DFT results

compound; case; functional; remark; ΔBE(Co 2p3/2) vs. the substrate peak [eV]; initial-state contribution to the Co 2p3/2 core-level shift relative to the substrate peak [eV]; final-state component of the Co 2p3/2 CLS (referenced to the substrate line) [eV]
pristine Co(0001); "surface Co atom (bonded to 9 Co, and to 2 C and Ru of the adsorbate; 0.1 Å above the adsorbate-free surface's top heavy atom) beside intact adsorbed tricarbonyl(1,3-cyclohexadiene)ruthenium, surface coverage 1.19 nm⁻²"; r²SCAN ΔSCF on r²SCAN+rVV10 geometries; "its lab check passed, but had no case like this; about the mean of a spin-split line"; -0.10; -0.20; 0.10